Computed values

[GGA-PBE] TiSi (Cmmm), (010) surface, 4.1 Å film: electronic density of states near the Fermi level (within about 0.2 eV) = 0.506 states/eV per atom
[GGA-PBEsol] PbGe (P3m1): electronic density of states near the Fermi level (within about 0.2 eV) = 0.414 states/eV per atom
[PW91] fcc platinum: electronic density of states near the Fermi level (within about 0.2 eV) = 1.866 states/eV per atom, average v_F = 4.140 10⁵ m/s
[GGA-PBEsol] ZrTiSi₂(100) slab (Pmn2₁), 7.4 Å thick film: electronic density of states near the Fermi level (within about 0.2 eV) = 0.610 states/eV per atom
[GGA-PBEsol] NaHfGa8 (C2/m): electronic density of states near the Fermi level (within about 0.2 eV) = 0.337 states/eV per atom
[BLYP] Fe₄Co(110) slab (I4/m), 4.5 Å thick film: electronic density of states near the Fermi level (within about 0.2 eV) = 1.169 states/eV per atom, spin polarization ratio near the Fermi energy = -66.94 %, max. atomic spin moment m_s = 3.006 μ_B
[PW91] LaB₆ (lanthanum hexaboride) (Pm3̄m), (111) facet, 11.9 Å thick film: electronic density of states near the Fermi level (within about 0.2 eV) = 0.124 states/eV per atom
[BLYP] CoPd (C2/m), (001) surface, 13.1 Å film: electronic density of states near the Fermi level (within about 0.2 eV) = 1.226 states/eV per atom, spin polarization ratio near the Fermi energy = -79.92 %, max. atomic spin moment m_s = 1.933 μ_B